Calculated properties

CCSD(T)//PBE0-D3(BJ) run on gas-phase reaction RuCp(allyl)(CO) + NH3 → Ru(allyl)(NH2)(CO) + CpH (remark: not checked against measurements) finished: enthalpy of reaction at 298 K = 232.3 kJ/mol
transition-state theory with Eckart tunneling on PW6B95-D3(BJ)//ωB97X-D3(BJ) run on metathesis reaction NbF5 + Al(CH3)3 → Nb(CH3)F4 + Al(CH3)2F in the gas phase (remark: not checked against measurements; in ωB97M-V at 300 °C it's limited by collisions, so only an upper bound; overstated, as the saddle lies below the reactants) finished: log₁₀ of the second-order rate constant (cm³ molecule⁻¹ s⁻¹) in the infinite-pressure limit at 100 °C = -9.5, log₁₀ of the second-order rate constant (cm³ molecule⁻¹ s⁻¹) in the infinite-pressure limit at 200 °C = -9.5, log₁₀ of the second-order rate constant (cm³ molecule⁻¹ s⁻¹) in the infinite-pressure limit at 300 °C = -9.4, log₁₀ of the second-order rate constant (cm³ molecule⁻¹ s⁻¹) in the infinite-pressure limit at 400 °C = -9.4
HSE06 on r²SCAN geometries run on amorphous InGaZnO_x (In/Ga/Zn molar ratio 5/1/6), Zn atom (bonded to 4 O at 1.93 to 2.14 Å), pristine structure from quench run 3 (remark: such values missed their lab check; a learned potential made the glass) finished: C_Q (e²qQ/h) of ⁶⁷Zn = -17.8 MHz
HSE06 on r²SCAN geometries run on amorphous InGaZnO_x (In/Ga/Zn molar ratio 4/1/1), O atom (neighbours Ga at 1.85 Å (which has 4 O), In at 2.16 Å (6 O), In at 2.16 Å (5 O); 2.09 Å from the defect) at an O vacancy (charge +2; the missing O was bonded to 2 In and 1 Ga; nearest metals In at 2.1 Å, In at 2.2 Å, Ga at 2.2 Å, In at 3.2 Å and In at 3.9 Å) (remark: such values missed their lab check; a learned potential made the glass) finished: C_Q(¹⁷O) = 4.76 MHz, electric-field-gradient (EFG) asymmetry η = 0.32
r²SCAN ΔSCF run on amorphous InGaZnO_x (In/Ga/Zn molar ratio 2/1/2), O atom (neighbours Ga at 1.84 Å (which has 5 O), Zn at 1.91 Å (4 O), In at 2.13 Å (5 O); 2.62 Å from the defect) at interstitial H (charge -1; as H on metal; nearest metals Zn at 1.8 Å, In at 1.9 Å, Zn at 2.4 Å, In at 3.3 Å and Zn at 3.4 Å) (remark: not checked against measurements; a learned potential made the glass; usually not the lowest form at this charge; without the cell's charged background, about 0.2 eV higher per unit of positive charge) finished: ΔE_B(O 1s) with respect to the pristine-film O average = -0.70 eV
ωB97M-V/SMD//B3LYP-D4 run on the first intermediate in the aqueous cleavage of the Si-O bond of Si(NH2)(OH)2-OSiH3 (a cluster model of silicon oxynitride) by H3PO4, 3 further explicit waters, etchant at 1 mol/L, associative path; at this point: adduct finished: WBI of the Si–O bond to the leaving group = 0.66, intrinsic atomic orbital partial charge on the central silicon atom = 1.86 e, leaving O atom charge (IAO) = -1.03 e
HSE06 on r²SCAN+rVV10 geometries run on tetragonal P42/nmc Hf0.75Zr0.25O2, zero pressure, one Hf24Zr8O64 SQS (remark: not checked against measurements) finished: energy of the highest filled state with respect to the polar Pca2_1 phase's, with the anions as the alignment reference = -0.19 eV, conduction-band-minimum shift from the polar Pca21 phase's value, anion-aligned = 0.11 eV
transition-state theory on HSE06-D3(BJ)//r²SCAN+rVV10 run on Si(111), with one H on each top Si atom, etch step (*Si)3SiF + HCl(g) → (*Si)2SiClF + *SiH (HCl breaking the Si-Si back bond), 1.15 nm² cell (remark: r2SCAN+rVV10 missed its lab check on barriers) finished: log10 of the rate per empty site in s⁻¹ for gas-phase reactant at 1 Torr crossing the barrier at 25 °C = -24.8, log10 of the rate per empty site in s⁻¹ for gas-phase reactant at 1 Torr crossing the barrier at 250 °C = -12.9, log10 of the rate per empty site in s⁻¹ for gas-phase reactant at 1 Torr crossing the barrier at 600 °C = -6.4, log10 k (k in s⁻¹) at 25 °C, starting from the adsorbed state = -19.2, log10 k (k in s⁻¹) at 250 °C, starting from the adsorbed state = -5.9
r²SCAN-D4//PBE0-D3(BJ) run on gas-phase reaction BH2(NHMe) → BH2 + NHMe (remark: not checked against measurements) finished: BDE at 298 K = 545.3 kJ/mol
transition-state theory on optB88-vdW//r²SCAN+rVV10 run on bare Pt(111) surface, MoCl5 adsorbed on a full inhibitor layer of trimethoxy(propyl)silane (bound by Si(nPr)(OMe)3 → SiC6H15O3* + ½ H2; 1.8 per nm²), A = 1.67 nm² per cell (remark: not checked against measurements; it binds more strongly between the inhibitors; the adsorbed precursor is ionized, so this holds only at about one per cell; with estimated vibrations) finished: Arrhenius activation energy of molecular desorption at 400 °C = 1.20 eV, log10 of the first-order rate constant for molecular desorption in s⁻¹ at 250 °C = 5.2, log10 of the first-order rate constant for molecular desorption in s⁻¹ at 400 °C = 7.8, log10 of the first-order rate constant for molecular desorption in s⁻¹ at 550 °C = 9.5
PBE0-D3(BJ) run on gaseous WOF4(PMe3) finished: central-atom-to-ligand W-O distance = 1.681 angstrom, central-atom-to-ligand W-F distance = 1.862 angstrom, central-atom-to-ligand W-P distance = 2.813 angstrom, q_IAO of the central W = 2.18 e, QTAIM charge on the central W = 3.25 e
GGA-PBEsol run on bixbyite In2O3 (Ia-3), interstitial B, charge +3 finished: d(B–In) for the 2nd closest In atom = 2.71 angstrom, B–In stretching force constant for the 2nd nearest In atom = 4.6 eV/Å²
rev-vdW-DF2//r²SCAN+rVV10 run on H-terminated Si(001)-(2×1) under −1.5% biaxial strain, neutral C atom on Si's site, A = 2.29 nm² per surface cell (remark: r2SCAN+rVV10 missed its lab check) finished: E_seg(9→6), negative = favourable = -0.03 eV
r²SCAN-D4//ωB97X-D3(BJ) run on the gas-phase dissociative ionization e⁻ + SiH2I2 → SiH2I + I⁺ + 2 e⁻ (remark: not checked against measurements) finished: reaction threshold energy from thermochemistry at 0 K = 13.34 eV
GGA-PBEsol run on InP (F-43m), in shear on (001) along [110], other stresses relaxed finished: shear component of the Cauchy stress at an imposed shear strain of 1.4% = 0.60 GPa, shear component of the Cauchy stress at an imposed shear strain of 3.5% = 1.50 GPa, shear component of the Cauchy stress at an imposed shear strain of 7% = 2.97 GPa, shear component of the Cauchy stress at an imposed shear strain of 10.5% = 4.38 GPa, shear component of the Cauchy stress at an imposed shear strain of 14% = 5.66 GPa, shear component of the Cauchy stress at an imposed shear strain of 17.5% = 6.79 GPa
r²SCAN+rVV10 run on bare TiN(100), full inhibitor layer of butanoic acid (bound by nPrCOOH → C4H7O2* + ½ H2), 1.78 nm² cell, 5.6 molecules per nm² (remark: its electronic state is in doubt) finished: largest opening diameter after removal of the most weakly bound molecule = 0.8 angstrom, vdW surface coverage fraction = 0.98, diameter of the largest opening between the molecules = 0.8 angstrom, mean height of the topmost atoms of the molecules above the surface = 6.8 angstrom
HSE06 (partly with r²SCAN force constants) + T-matrix and Boltzmann transport run on rutile tin dioxide (P42/mnm), Zn-on-Sn substitution, q = -2, without phonon-carrier scattering, orientational average (remark: the same calculation in r2SCAN missed its lab check on dopants that give free carriers; the defect's scattering is probably a little low; the change in the bonds probably reaches beyond the atoms calculated) finished: lattice thermal conductivity κ_L (300 K, 1e17 defects/cm³) = 47.7 W m⁻¹ K⁻¹, k_L (300 K, defect conc. 1e18 cm⁻³) = 47.6 W m⁻¹ K⁻¹, lattice thermal conductivity κ_l (300 K, 1e19 defects/cm³) = 46.7 W m⁻¹ K⁻¹, κ_L at 300 K with 1 × 10²⁰ defects/cm³ = 39.9 W m⁻¹ K⁻¹, phonon thermal conductivity at 300 K and a defect density of 1 × 10²¹ cm⁻³ = 21.3 W m⁻¹ K⁻¹
HSE06 on r²SCAN+rVV10 geometries run on a free-standing (100) film of 8 cation layers cut from polar orthorhombic (Pca21) Hf0.5Zr0.5O2, polar axis c, Hf and Zr in alternate planes, bare (remark: not checked against measurements; the k-mesh can miss a band edge) finished: electron affinity of the P+ face measured from the bulk E_C = 2.88 eV, E_ea relative to the bulk conduction-band edge (negatively polarised face) = 3.18 eV
GGA-PBEsol run on Al at the Σ11 (113)[1-10] symmetric tilt grain boundary in bcc Mo, one solute atom per 0.99 nm² (remark: only its sign in r2SCAN was checked against measurements) finished: Rice-Wang change in work of separation per solute atom, solute at its most stable site on either fracture surface (negative if embrittling) = -0.71 eV
transition-state theory on r²SCAN+rVV10 run on amorphous Al2O3 surface bearing 7.2 OH groups per nm², MoCl5 adsorbed on a full inhibitor layer of methanethiol (bound by MeSH + OH* → CH3S* + H2O; 4.5 per nm²), less one molecule per cell,, surface cell area 1.11 nm², p = 10 Pa (remark: not checked against measurements; one patch of a glass that a learned potential made; the slab has a lower form; with estimated vibrations) finished: base-10 logarithm of the equilibrium fractional coverage of the intact adsorbate at 400 °C, without reactions = -3.5
r²SCAN + T-matrix and Boltzmann transport run on rock-salt magnesium oxide, Au-on-Mg substitution, defect charge +1, spin moment 2 μ_B, concentration 1·10²⁰ cm⁻³, neglecting scattering by free electrons and holes (remark: this method missed its lab check on dopants that give free carriers; the defect's scattering is probably a little low; leaves out scattering by the defect's spin or reorientation) finished: average phonon-defect scattering rate at 2 THz = 7.7 ns⁻¹, average phonon-defect scattering rate at 3 THz = 130 ns⁻¹, average phonon-defect scattering rate at 4 THz = 450 ns⁻¹, average phonon-defect scattering rate at 6 THz = 77 ns⁻¹, average phonon-defect scattering rate at 8 THz = 53 ns⁻¹, average phonon-defect scattering rate at 12 THz = 150 ns⁻¹
transition-state theory on optB88-vdW//r²SCAN+rVV10 run on Cu2O(100) slab with 5.6 bridge-bonded OH per nm² (native Cu oxide model), tetrakis(dimethylamido)hafnium adsorbed on a full inhibitor layer of aniline (bound by aniline + OH* → C6H6N* + H2O; 4.2 per nm²), A = 1.43 nm² per cell (remark: not checked against measurements; with estimated vibrations) finished: Arrhenius activation energy of molecular desorption at 250 °C = 0.81 eV, log10 of the first-order rate constant for molecular desorption in s⁻¹ at 150 °C = 9.4, log10 of the first-order rate constant for molecular desorption in s⁻¹ at 250 °C = 11.3, log10 of the first-order rate constant for molecular desorption in s⁻¹ at 350 °C = 12.5
harmonic transition-state theory on r²SCAN+rVV10//rev-vdW-DF2 run on AlH3Cl(ads) → AlH2Cl(ads) + H(ads) on Al-terminated γ-TiAl(110) (remark: the same calculation in rev-vdW-DF2 missed its lab check on barriers; a bond is so stretched that an adsorbate may be little more than its pieces; the slab's lower magnetic state isn't used) finished: log10 of the forward rate constant in s⁻¹ at 200 °C = 12.3, log10 of the forward rate constant in s⁻¹ at 300 °C = 12.4, log10 of the forward rate constant in s⁻¹ at 400 °C = 12.5, log10 of the reverse reaction rate per site in s⁻¹ at unit coverages and 300 °C = 9.8
LAK on r²SCAN geometries run on amorphous In-Ga-Zn oxide (In:Ga:Zn = 4:2:3), O atom (bonded to 3 In; 3.19 Å from the defect) at interstitial H (charge -1; as a hydroxyl; nearest metals In at 2.6 Å, In at 2.7 Å, In at 2.8 Å, In at 2.8 Å and Zn at 3.1 Å) (remark: such values missed their lab check; a learned potential made the glass; it may ionize in a larger cell; metals trap two of the electrons, and in HSE06 such forms are almost never as stable as charge +1; includes a lasting rearrangement of the glass; the sign means little, as η is near 1) finished: C_Q(¹⁷O) = 3.59 MHz